Calculated properties

r²SCAN+rVV10 gives monoclinic (P21/c) ZrO2 with Co on 9.38% of the cation sites and compensating vacancies on 4.69% of the O sites (stress-free, one quasi-random Zr29Co3O61 cell) a mean Born effective charge of Co of 2.24 e, a mean Born effective charge of Zr of 5.22 e and a mean Born effective charge of O of -2.59 e.